Simulation summary

## SrTaIr in P4/nmm, (100) surface, 6.8 Å film
vdW-DF2 results
remark: doubtful: it includes the strain energy of another functional's geometry
surface formation energy: 1.31 J/m2

## ZrGe3 (001) surface in Cmcm, no. 63, 7.6 Å film
HISS results
remark: doubtful: it includes the strain energy of another functional's geometry
surface formation energy: 1.08 J/m2

## Ti2SnN in P63/mmc, (11-20) surface, 7.8 Å film
DFT (PBEsol) results
surface formation energy: 1.74 J/m2

## LaPtAuAl5 (010) surface in Imm2, no. 44, 10.9 Å film
r2SCAN meta-GGA results
surface formation energy: 1.36 J/m2

## RbO3 (rubidium ozonide) in P21/c, no. 14, (010) face, 8.5 Å film
PET-MAD-S 1.6 (machine-learned potential) results
surface formation energy: 0.17 J/m2

## BaCuSF (barium copper sulfide fluoride) in P4/nmm, no. 129, (100) face, 12.1 Å film
DFT (PBEsol) results
surface formation energy: 0.49 J/m2

## Ru2NiCu (110) surface in P4/mmm, no. 123, 9.0 Å film
r2SCAN meta-GGA results
surface formation energy: 2.62 J/m2

## Hg2ZnSTe2 (11-20) surface in P3m1, no. 156, 6.5 Å film
PET-MAD-S 1.6 (machine-learned potential) results
surface formation energy: 0.24 J/m2

## K2HfH6 (10-10) surface in P-62m, no. 189, 10.9 Å film
PET-OMAD-S (machine-learned potential) results
surface formation energy: 0.43 J/m2

## SrSnS2 (100) surface in Pmn21, no. 31, 4.1 Å film
HISS results
remark: doubtful: it includes the strain energy of another functional's geometry
surface formation energy: 0.39 J/m2

## La2YIn3Te6 (010) surface in C2/m, no. 12, 6.7 Å film
r2SCAN meta-GGA results
surface formation energy: 0.56 J/m2

## Ag2HgGeSSe3 (010) surface in Cm, no. 8, 12.4 Å film
PET-MAD-S 1.6+D3(BJ) (machine-learned potential) results
surface formation energy: 0.46 J/m2